{"formula": "Ca2Pt2Ag", "sg": "C2/c", "xc": "DFT-r2SCAN", "nearest-neighbour Pt–Pt distance [Å]": 2.63, "d_NN(Pt–Ag) [Å]": 2.71, "d_NN(Ca–Pt) [Å]": 2.95}
{"formula": "Na2CuFeO4", "sg": "P2/m", "xc": "r²SCAN+U", "d_NN(Cu–O) [Å]": 2.03, "d_NN(Fe–O) [Å]": 2.04, "d_NN(Na–O) [Å]": 2.33}
{"formula": "SrY2Ag2Al7", "sg": "R-3m", "xc": "DFT-r2SCAN", "d_NN(Ag–Al) [Å]": 2.73, "nearest-neighbour Al–Al distance [Å]": 2.74, "d_NN(Y–Al) [Å]": 3.21, "d_NN(Sr–Ag) [Å]": 3.24}
{"formula": "Al5Ge", "sg": "Cmmm", "xc": "DFT-r2SCAN", "nearest-neighbour Al–Al distance [Å]": 2.80, "d_NN(Al–Ge) [Å]": 2.84}
{"formula": "NbCrMn4", "sg": "F-43m", "xc": "DFT-r2SCAN", "nearest-neighbour Mn–Mn distance [Å]": 2.44, "d_NN(Cr–Mn) [Å]": 2.89, "d_NN(Nb–Mn) [Å]": 2.89}
{"formula": "PuRhHg", "sg": "Cmcm", "xc": "DFT-r2SCAN", "d_NN(Rh–Hg) [Å]": 2.75, "d_NN(Pu–Rh) [Å]": 2.80}
{"formula": "LuFe4Ge2", "sg": "Pnnm", "xc": "DFT-r2SCAN", "nearest-neighbour Fe–Fe distance [Å]": 2.39, "d_NN(Fe–Ge) [Å]": 2.41, "d_NN(Lu–Ge) [Å]": 2.94}
{"formula": "Rb3Na2US6", "sg": "C2/m", "xc": "r²SCAN+rVV10", "d_NN(U–S) [Å]": 2.56, "d_NN(Na–S) [Å]": 2.89, "d_NN(Rb–S) [Å]": 3.23}
{"formula": "YMgPd2As2", "sg": "P63/mmc", "xc": "DFT-r2SCAN", "d_NN(Pd–As) [Å]": 2.50, "d_NN(Mg–Pd) [Å]": 2.81, "d_NN(Y–As) [Å]": 3.01}
{"formula": "ScZrRhAu", "sg": "P4mm", "xc": "DFT-r2SCAN", "d_NN(Sc–Rh) [Å]": 2.78, "d_NN(Zr–Rh) [Å]": 2.85, "d_NN(Sc–Au) [Å]": 2.91}
{"formula": "ScMgHf", "sg": "P4/nmm", "xc": "DFT-r2SCAN", "nearest-neighbour Mg–Mg distance [Å]": 3.12, "d_NN(Sc–Hf) [Å]": 3.14}
{"formula": "RbBrF6", "sg": "R-3m", "xc": "DFT-r2SCAN", "d_NN(Br–F) [Å]": 1.88, "d_NN(Rb–F) [Å]": 2.97}
{"formula": "BaMgGe2", "sg": "Pnma", "xc": "DFT-r2SCAN", "nearest-neighbour Ge–Ge distance [Å]": 2.60, "d_NN(Mg–Ge) [Å]": 2.74, "d_NN(Ba–Ge) [Å]": 3.39}
{"formula": "Bi3ReO8", "sg": "I213", "xc": "DFT-r2SCAN", "d_NN(Re–O) [Å]": 1.73, "d_NN(Bi–O) [Å]": 2.14}
{"formula": "Hf2ZrTiN", "sg": "P4/mmm", "xc": "DFT-r2SCAN", "d_NN(Ti–N) [Å]": 2.09, "d_NN(Hf–N) [Å]": 2.27, "d_NN(Hf–Zr) [Å]": 3.09}
{"formula": "BaLa5In6", "sg": "P2/m", "xc": "DFT-r2SCAN", "nearest-neighbour In–In distance [Å]": 3.22, "d_NN(La–In) [Å]": 3.36, "d_NN(Ba–In) [Å]": 3.56}
{"formula": "In2AlMoO6", "sg": "R3", "xc": "r²SCAN+U", "d_NN(Al–O) [Å]": 1.91, "d_NN(In–O) [Å]": 2.10, "d_NN(Mo–O) [Å]": 2.11}
{"formula": "NaInHfCl6", "sg": "P-31c", "xc": "r²SCAN+rVV10", "d_NN(Hf–Cl) [Å]": 2.46, "d_NN(Na–Cl) [Å]": 2.76, "d_NN(In–Cl) [Å]": 3.11}
{"formula": "GdPt", "sg": "Pnma", "xc": "DFT-r2SCAN", "d_NN(Gd–Pt) [Å]": 2.90}
{"formula": "Zr2GaBi3", "sg": "P-4m2", "xc": "DFT-r2SCAN", "d_NN(Ga–Bi) [Å]": 2.87, "d_NN(Zr–Bi) [Å]": 3.07, "d_NN(Zr–Ga) [Å]": 3.07}
{"formula": "Cu6RhF12", "sg": "R-3", "xc": "DFT-r2SCAN", "d_NN(Cu–F) [Å]": 1.95, "d_NN(Rh–F) [Å]": 2.00}
{"formula": "IrCuZn3", "sg": "C2/m", "xc": "DFT-r2SCAN", "d_NN(Cu–Zn) [Å]": 2.53, "d_NN(Ir–Zn) [Å]": 2.54}
{"formula": "Nb3C2", "sg": "R-3c", "xc": "DFT-r2SCAN", "d_NN(Nb–C) [Å]": 2.17}
{"formula": "Cs2PBr5", "sg": "I4mm", "xc": "r²SCAN+rVV10", "d_NN(P–Br) [Å]": 2.26, "d_NN(Cs–Br) [Å]": 3.69}
{"formula": "YCo3P2", "sg": "Pmmn", "xc": "DFT-r2SCAN", "d_NN(Co–P) [Å]": 2.15, "d_NN(Y–P) [Å]": 2.79}
{"formula": "AuHf4N3", "sg": "P63/mmc", "xc": "DFT-r2SCAN", "d_NN(Hf–N) [Å]": 2.24, "d_NN(Au–Hf) [Å]": 2.90}
{"formula": "Cs2OsS4", "sg": "P21/m", "xc": "r²SCAN+rVV10", "d_NN(Os–S) [Å]": 2.16, "d_NN(Cs–S) [Å]": 3.43}
{"formula": "NbMn4Rh", "sg": "F-43m", "xc": "DFT-r2SCAN", "nearest-neighbour Mn–Mn distance [Å]": 2.43, "d_NN(Mn–Rh) [Å]": 2.88, "d_NN(Nb–Mn) [Å]": 2.89}
{"formula": "BaAg2IrBr8", "sg": "P-1", "xc": "r²SCAN+rVV10", "d_NN(Ir–Br) [Å]": 2.46, "d_NN(Ag–Br) [Å]": 2.68, "d_NN(Ba–Br) [Å]": 3.22}
{"formula": "K2Hf(OH)6", "sg": "R-3", "xc": "r²SCAN+rVV10", "d_NN(O–H) [Å]": 0.99, "d_NN(Hf–O) [Å]": 2.08, "d_NN(K–O) [Å]": 2.73}
{"formula": "Ta3NbC", "sg": "C2/m", "xc": "DFT-r2SCAN", "d_NN(Ta–C) [Å]": 2.13, "d_NN(Ta–Nb) [Å]": 2.73}
{"formula": "Sr2Mg4AgAu3", "sg": "P-4m2", "xc": "DFT-r2SCAN", "d_NN(Mg–Au) [Å]": 2.67, "d_NN(Mg–Ag) [Å]": 2.70, "d_NN(Sr–Ag) [Å]": 3.52}